{"formula": "the reaction MoH2(EtCp)2* + O* → MoH2(EtCp)* + cyclo[C(CH2CH3)(O)CHCHCHCH]* on Mo(110)", "xc": "rev-vdW-DF2", "remark": "this method puts whole depositions too far uphill", "reaction energy at infinite separation of the adsorbed species [eV]": 1.18}
{"formula": "the reaction CH3CH(CH3)CHC(CH3)CH3* → CH3C(CH3)CHC(CH3)CH3* + H* on Ru(10-11)", "xc": "rev-vdW-DF2", "remark": "not checked against measurements", "reaction energy at infinite separation of the adsorbed species [eV]": -0.52}